Simulation summary

## ferroelectric orthorhombic hafnium dioxide, O self-interstitial
DFT (r2SCAN) results
metastable ε(+/0) − E_v: 0.15 eV
metastable ε(0/−) − E_v: 1.88 eV
metastable ε(−/2−) − E_v: 1.16 eV